TASK run on O vacancy near the interface between amorphous SiO2 and monolayer MoS2, SiO2 on top, site in the amorphous SiO2 film, 6.5 Å off interface 2, CN = 2 (Si) (remark: one site in one model; one charge is only metastable; a nearby site is lower; a lower state of another sort isn't counted; not converged with the cell's size; the same calculation in HSE06 missed its lab check) finished: +1/0 transition energy above the valence-band top of single-layer MoS2 = -1.99 eV
r2SCAN+rVV10 run on O vacancy with 2 N in place of 2 O beside it near the interface of amorphous HfO2 on monolayer MoS2, at a depth of 1.1 Å in amorphous HfO2 from interface 1 (remark: one site in one model; one charge is only metastable; involves a charge at which two N have bonded as N2 or its anion; the defect moves or rebonds away from this site; includes a wider rearrangement of the stack; the same calculation in HSE06 missed its lab check) finished: +3/+2 transition energy above the valence-band top of single-layer MoS2 = 2.02 eV, +2/+1 transition energy above the valence-band top of single-layer MoS2 = 1.85 eV